Q: What does PET-OMAD-S (machine-learned potential) give for Sr3HfTiO7 in I4mm (+2.4% uniaxial strain along [100], other dimensions held)?
A: The total energy per atom referenced to zero strain is 6.548 meV/atom and the stress along the uniaxial loading direction (positive for tension) is 6.151 GPa.

Q: What does DFT-PBEsol give for In2GaAlO6 in P-6m2, hexagonal ((0001) in-plane biaxial strain of +1%, no out-of-plane cell relaxation)?
A: The total energy per atom referenced to zero strain is 2.821 meV/atom and the average in-plane stress (tensile positive) is 4.205 GPa.